DFT results

With DFT-PBEsol, we obtain for zinc-blende indium antimonide in F-43m, no. 216 a lattice constant a of 6.520 Å. As measured, InSb (F-43m) has a = 6.479 Å (zincblende).